Computed values

1. clean strained-Si (001) surface (2×1, +1.5% in-plane strain), reaction SiH3CH3(g) → SiH2CH3* + H* (dissociative adsorption) at the two atoms of one dimer (bare Si and bare Si), 2.44 nm² cell: r²SCAN+rVV10 d(Si–Si) at the TS (bond formed) 2.84 Å, d(H–Si) at the TS (bond formed) 1.60 Å, transition-state interatomic distance of the Si–H bond broken in the reaction 1.73 Å, lower bound on the imaginary frequency of the transition state 142 cm⁻¹